Calculated properties

We ran PET-OMAD-S (machine-learned potential) on a (11$\bar{2}$0)-oriented surface of CuInSTe (R3m) (4.2 Å film) and found that its surface energy is 0.25 J/m2.
When a (001)-oriented surface of tetragonal γ-lithium aluminium oxide (7.9 Å film) is calculated with rigid-ion Morse (force field), the surface energy is 2.01 J/m2.
We ran GGA-PBEsol on the (100) surface of LiIr3 (Imm2) (5.3 Å film) and found that its surface energy is 2.96 J/m2.
When a (0001)-oriented surface of Au$_3$Ga$_4$In$_2$ (P$\bar{3}$m1) (10.8 Å film) is calculated with GGA-PBE (remark: doubtful: it includes the strain energy of another functional's geometry), the surface energy is 0.48 J/m2.
We ran Stillinger-Weber (force field) on a (11$\bar{2}$0)-oriented surface of Cd$_2$HgS$_2$Se (P3m1) (8.5 Å film) and found that its surface energy is 0.78 J/m2.
We ran GGA-PBE on a (101)-oriented surface of ThCr2Si2-type As$_2$BaRu$_2$ (11.9 Å film) and found that its surface energy is 1.19 J/m2.
We ran GGA-PBE on a (100)-oriented surface of Cu$_5$Pd (C2/m) (6.3 Å film) and found that its surface energy is 1.41 J/m2.
When a (101)-oriented surface of Zr$_2$Si (dizirconium silicide) (I4/mcm) (6.2 Å film) is calculated with SevenNet-l3i5 (machine-learned potential), the surface energy is 1.74 J/m2.